Calculated properties

Task: estimate the PBEsol result for a (100) slab of Ta₅Pd (No. 65) (4.6 Å film).
Answer: WF 4.56 eV